Calculated properties

Compound & Space group & System & Method & Remark & Result \\
\hline
o-HfO$_{2}$ & Pca2$_{1}$ & Si–Zr complex (SiHf–ZrHf), charge +1, spin 1/2, about C1 symmetry, nucleus: Si with 6 O at 1.78 to 1.87 Å, part of the defect, 1.78 Å from the atom with the most spin & PBEsol on HSE06 geometries & the electron may be partly the host's own & net spin on the atom (in its Voronoi cell) -0.009 electrons \\
diamond cubic Si & Fd$\bar{3}$m & Au–Li complex (Au$_{Si}$–Li$_{i}$), charge -1, spin 1/2, about C1 symmetry, nucleus: Si with 4 Si at 2.35 to 2.37 Å, 5.88 Å from the atom with the most spin & r2SCAN on HSE06 geometries & - & net spin on the atom (in its Voronoi cell) 0.031 electrons \\
4H-SiC & - & As–B complex (AsSi–BC), 4H polytype, charge +1, spin 1/2, on the quasi-cubic site of C and the quasi-cubic site of Si, about C1 symmetry, nucleus: Si with 4 C at 1.88 to 1.90 Å, 4.75 Å from the atom with the most spin & HSE06 & probably depends on the cell's size & net spin on the atom (in its Voronoi cell) 0.011 electrons; net s spin on the atom (in its PAW sphere) -0.001 electrons; net p spin on the atom (in its PAW sphere) 0.007 electrons; net d spin on the atom (in its PAW sphere) 0.006 electrons \\
ZrHfO$_{4}$ & Pc & Al–W complex (AlZr–WHf), polar orthorhombic phase, Hf and Zr in alternate (001) planes, charge -2, spin 3/2, about C1 symmetry, nucleus: O with 1 Hf at 2.03 Å and 2 Zr at 2.03 to 2.14 Å, 2.89 Å from the atom with the most spin & r2SCAN on HSE06 geometries & - & net spin on the atom (in its Voronoi cell) 0.030 electrons \\
C & Fd-3m & Be on C's site next to a vacancy of C, charge -2, spin 1, about C3v symmetry, nucleus: C with 4 C at 1.52 to 1.56 Å, 1.52 Å from the atom with the most spin, mean of 3 alike & r2SCAN on HSE06 geometries & - & net spin on the atom (in its Voronoi cell) -0.008 electrons \\
monoclinic ZrO$_{2}$ & P2$_{1}$/c & La–N complex (LaZr–NO), charge +1, spin 1/2, on the O site with 3 Zr at a mean 2.09 Å, about C1 symmetry, nucleus: La with 6 O at 2.24 to 2.44 Å and 1 N at 2.94 Å, part of the defect, 2.94 Å from the atom with the most spin & PBEsol on HSE06 geometries & - & net spin on the atom (in its Voronoi cell) 0.001 electrons \\
diamond-cubic Ge & Fd-3m & S on Ge's site next to a vacancy of Ge, at the measured lattice, charge +1, spin 1/2, about Cs symmetry, nucleus: Ge with 4 Ge at 2.44 to 2.48 Å, 5.85 Å from the atom with the most spin, mean of 2 alike & DD-PBE0 on HSE06 geometries & probably depends on the cell's size; sensitive to the k-mesh & net spin on the atom (in its Voronoi cell) 0.035 electrons \\